Bi$_2$STeI$_2$ in #6, 2D sheet, 1-layer by r2SCAN+D3(BJ) (remark: doubtful) → ionization energy 6.4 eV
InGaAl3P5 in Imm2, (100) surface, 3.9 Å film by optPBE-vdW → ionization energy 5.7 eV
Cs$_2$TeCl$_4$Br$_2$ in #139, (100)-oriented surface, film thickness 11.3 Å by PBEsol → ionization energy 6.3 eV
lapieite (CuNiSbS$_3$), (010)-oriented surface, film thickness 7.4 Å by r2SCAN+SOC → ionization energy 5.3 eV
Rb2PdO2 in Immm, (010) surface, 6.1 Å film by PBEsol → ionization energy 1.1 eV
Hg$_2$InSe in #12, (010)-oriented surface, film thickness 10.2 Å by HSEsol → ionization energy 4.7 eV
alpha-lithia, (110)-oriented surface, film thickness 14.6 Å by HSE06 → ionization energy 5.9 eV
MgCd2Zn2S5 in Cm, (010) surface, 7.9 Å film by HSE06 → ionization energy 6.8 eV
Ca3STe2 in P63/mmc, (10-10) surface, 7.3 Å film by optPBE-vdW (remark: doubtful: the cells may differ in a second way, such as a distortion that only some of them made, so their differences needn't come from the stated change) → ionization energy 4.2 eV
indium(III) sulfide in #55, 2D sheet, 1-layer by mTASK → ionization energy 6.8 eV
cadmium metastannate in #62, (100)-oriented surface, film thickness 11.2 Å by r2SCAN+D3(BJ)-ATM → ionization energy 6.7 eV
arsenic dioxide, 2D sheet by LDA → ionization energy 8.5 eV